First-principles data

[DFT-r2SCAN] Hf in P63/mmc, in shear on (0001) along [1-100], other stresses relaxed (remark: not checked against measurements): critical engineering shear strain at the stress peak = 15.4 %
[BEEF-vdW on rescaled rev-vdW-DF2 geometries] inward migration of atomic fluorine at the (100) surface of copper, the most weakly bound atom of an adsorbed layer of 10.2 F atoms/nm² (6 per cell), with the others left on the surface, from its most stable site on the surface to that 2.15 to 4.3 Å deep (remark: not checked against measurements; a lower route may have been missed; the saddle leads to a state with another adatom moved): overall energy barrier without zero-point correction = 2.26 eV